DFT results

cubic perovskite BaNbO$_{3}$, at 12 gigapascals
functional: optB88-vdW
electronic DOS in a window of about ±0.2 eV centered on the Fermi energy: 0.237 states/eV per atom